DFT results

Bi7Sb [No. 166], distant dopant pair
functional: PBEsol
remark: doubtful: the cell, or its vacuum, may be too small for this result
energy change ΔE on forming the pair from isolated defects: -0.005 eV

AsMo4S2Te5 [No. 156], distant dopant pair
functional: PET-OMat-S (machine-learned potential)
remark: doubtful: it includes the strain energy of another functional's geometry
energy change ΔE on forming the pair from isolated defects: 0.102 eV

As5In6PbSr3 [No. 157], two solute atoms near each other
functional: SevenNet-0 (machine-learned potential)
energy change ΔE on forming the pair from isolated defects: 0.085 eV

ClCu2Na4S7Ti2 [No. 156], distant dopant pair
functional: PBE
remark: doubtful: it includes the strain energy of another functional's geometry
energy change ΔE on forming the pair from isolated defects: -1.679 eV

Mg9Te8S [R3m], far pair
functional: r²SCAN
energy change ΔE on forming the pair from isolated defects: -0.102 eV

Hf2PS15Sn6 [No. 8], distant dopant pair
functional: AM05
remark: doubtful: it includes the strain energy of another functional's geometry
energy change ΔE on forming the pair from isolated defects: 0.248 eV

ClTe8Zn9 [No. 8], two solute atoms near each other
functional: PBE+D4+U
remark: doubtful: it includes the strain energy of another functional's geometry
energy change ΔE on forming the pair from isolated defects: -1.519 eV

B2Si13Sn15 [P1], middle pair
functional: LAK
remark: doubtful: it includes the strain energy of another functional's geometry
energy change ΔE on forming the pair from isolated defects: 0.007 eV

Si6ON7 [P1], middle pair
functional: PBE+D3
remark: doubtful: it includes the strain energy of another functional's geometry
energy change ΔE on forming the pair from isolated defects: -1.115 eV

Cd9Se8Te [No. 8], mid pair
functional: Stillinger-Weber (force field)
energy change ΔE on forming the pair from isolated defects: -0.039 eV

Sn2Re2AsS7 [P3m1], close pair
functional: LDA
remark: doubtful: it includes the strain energy of another functional's geometry
energy change ΔE on forming the pair from isolated defects: 0.245 eV

ClHf4S5Se2 [No. 8], two solute atoms near each other
functional: r²SCAN
remark: doubtful: it includes the strain energy of another functional's geometry
energy change ΔE on forming the pair from isolated defects: 0.002 eV

Ge3PSi12 [No. 1], two solute atoms near each other
functional: r²SCAN
remark: doubtful
energy change ΔE on forming the pair from isolated defects: 0.489 eV

Ga2In5Se6SiTe2 [No. 156], two solute atoms near each other
functional: r2SCAN+D3(BJ)
remark: doubtful: the reference from which the result counts may be unsound
energy change ΔE on forming the pair from isolated defects: -0.661 eV

Bi2ClO7V2 [No. 1], mid pair
functional: PET-OMat-S+D3(BJ) (machine-learned potential)
energy change ΔE on forming the pair from isolated defects: -0.077 eV

Pt4S2SbSe5 [No. 6], mid pair
functional: PET-MAD-S 1.6 (machine-learned potential)
remark: doubtful: it includes the strain energy of another functional's geometry
energy change ΔE on forming the pair from isolated defects: 0.050 eV

Si7P [R-3m], close pair
functional: PW91
remark: doubtful
energy change ΔE on forming the pair from isolated defects: 0.078 eV

GaGe8Sn7 [No. 115], distant dopant pair
functional: MACE-MPA-0 (machine-learned potential)
energy change ΔE on forming the pair from isolated defects: 0.071 eV